| crystal | symmetry | functional | remark | total magnetic moment per atom [Bohr magnetons per atom] |
|---|---|---|---|---|
| BeTa | Cmcm | PBEsol | - | 0.00 |
| B2 IrTi | - | r2SCAN | - | 0.36 |
| In5IrLa | P4/mmm | r2SCAN | - | 0.00 |
| orthorhombic Gd2O5Ti | - | r²SCAN+rVV10 | the magnetic order is undecided | 0.00 |
| Ca3Hf4O12Sr | Pm | r2SCAN | - | 0.00 |
| CdPtSc | P-62m | r2SCAN | - | 0.00 |
| Mg17S18Se18SrZn18 | P3m1 | r²SCANh | - | 0.00 |
| CaHg8Mg7O16 | C2/m | B3LYP | - | 0.00 |
| Be2Se3Zn | Cc | r²SCAN+rVV10 | - | 0.00 |
| AgAl2CuMg28O32 | Cmmm | r²SCANh | - | 0.00 |
| CoFeHo | Imma | r2SCAN | 4f moments left out | 1.05 |
| Ga16SSe31Te8 | Cm | HSEsol | - | 0.00 |
| PdB2O4 | I-42d | r2SCAN | - | 0.00 |
| wurtz-kesterite Li2S4SnZn | - | r²SCAN+rVV10 | - | 0.00 |
| RbCd2Cl5 | Cmcm | r²SCAN+rVV10 | - | 0.00 |
| CaHf(PO4)2 | C2/m | r2SCAN | - | 0.00 |